{"formula": "rhombohedral V5Ga2C3 (vanadium gallium carbide)", "sg": "R-3m", "case": "(01-12) surface, top layer Ga, then V, V, C and VC", "xc": "r2SCAN", "work function Φ [eV]": 4.3}
{"formula": "hexagonal KNbS2 (potassium niobium sulfide)", "sg": "P63/mmc", "case": "point defect Br(S)", "xc": "r2SCAN with HSE06 band edges", "donor level (+1/0) above E_v [eV]": 0.85, "donor level (+1/0) below E_c [eV]": 0.44}
{"formula": "tetragonal BaHfN2 (barium hafnium nitride)", "sg": "P4/nmm", "case": "(100) surface, top layer BaHfN2, then BaHfN2", "xc": "r2SCAN", "outward relaxation of surface Ba atoms relative to the slab center [angstrom]": -0.06, "outward relaxation of surface Hf atoms relative to the slab center [angstrom]": -0.12}
{"formula": "monoclinic Ho2Si4CN6", "sg": "P21/c", "case": "point defect Sm(Ho), 4e site, x = 0.17, y = 0.07, z = 0.91, in the growth limit that most favours the defect", "xc": "r2SCAN with HSE06 band edges", "remark": "Its formation energy is below zero at every Fermi level, so either the crystal takes up this defect in bulk, or a competing phase that would limit it isn't listed", "ΔE_f(q = +1) with the Fermi energy at the VBM [eV]": -0.41, "ΔE_f(q = 0) with the Fermi energy at the VBM [eV]": -0.19}
{"formula": "tetragonal SrMoO4", "case": "point defect Li(Sr)", "xc": "HSE06", "transition level (+1/-1) above E_v [eV]": 1.07, "transition level (+1/-1) below E_c [eV]": 4.17}
{"formula": "rock-salt ScN", "sg": "Fm-3m", "case": "point defect Zn(Sc)", "xc": "HSE06", "acceptor level (0/-1) above E_v [eV]": 0.00, "acceptor level (0/-1) below E_c [eV]": 0.92}
{"formula": "β-Ga2O3", "sg": "C2/m", "case": "C on O's site next to Li on Ga's site", "xc": "PBE0", "E_bind (positive if bound) for C(O)[+4] + Li(Ga)[-2] → (C(O)-Li(Ga))[+2] [eV]": 4.55}
{"formula": "tetragonal Zr2TiInN (zirconium titanium indium nitride)", "sg": "P4/mmm", "case": "(110) surface, top layer a half-occupied layer of Zr, then TiInN", "xc": "r2SCAN", "local moment on the titanium atoms nearest the surface [Bohr magnetons]": 0.46}
{"formula": "triclinic Hf2ON2", "sg": "P1", "case": "point defect Hf(i), under the most favorable growth conditions for the defect", "xc": "r2SCAN with HSE06 band edges", "remark": "further charges may be stable", "energy of defect formation with the Fermi level at the gap centre [eV]": 4.31}
{"formula": "BiGa2Al(BO3)4", "sg": "C2", "case": "neutral Al vacancy, Al-rich", "xc": "r2SCAN", "defect formation energy [eV]": 13.4}
{"formula": "monoclinic SnSiO3", "sg": "P2/c", "case": "(010) surface, top layer Sn2O2 (out of Sn2O6), then 4 O (out of Sn2O6) and 2 Si, from the bulk band edges", "xc": "r2SCAN", "E_vac − E_CBM [eV]": 3.1}
{"formula": "rhombohedral Ba7CaIr2O12 (barium calcium iridium oxide)", "sg": "R32", "case": "(01-12) surface, top layer 2 Ba (out of Ba3Ca), then O, from the bulk band edges", "xc": "r2SCAN", "remark": "The ionisation energy lies outside the usual range, so it may be wrong", "valence band maximum below the vacuum level [eV]": 1.3}
{"formula": "Al1.875Sc0.125O3", "sg": "R-3c", "case": "disordered solid solution", "xc": "r2SCAN", "mean atomic volume [A^3/atom]": 9}
{"formula": "triclinic CuZrF6 (copper zirconium fluoride)", "sg": "P-1", "case": "(111) surface, top layer F, then 2 F, from the bulk band edges", "xc": "HSE06", "E_vac − E_CBM [eV]": 4.6}
{"formula": "rock-salt PbTe", "sg": "Fm-3m", "case": "(111) surface, ending in half a plane of Te over Pb, from the bulk band edges", "xc": "r2SCAN+rVV10", "valence band maximum below the vacuum level [eV]": 5.2, "observed": "PbTe (Fm-3m): ionisation energy 5 eV (photoemission threshold)"}
{"formula": "SnTe5", "sg": "C2/m", "xc": "r2SCAN+rVV10", "mean atomic volume [A^3/atom]": 33}